Calculated properties

Compound, Symmetry, Case, Theory, Remark, Theoretical strength in hydrostatic tension at the first true-stress peak [GPa], Mean linear engineering strain at peak stress [%]
molybdenum, Im-3m, hydrostatic tensile loading, RPBE, not checked against measurements; in r2SCAN an instability sets in before the peak, 40.6, 16
tantalum mononitride, P-6m2, "WC-type structure, in hydrostatic tension", DFT (PBEsol), not checked against measurements; in r2SCAN an instability sets in before the peak, 59.5, 16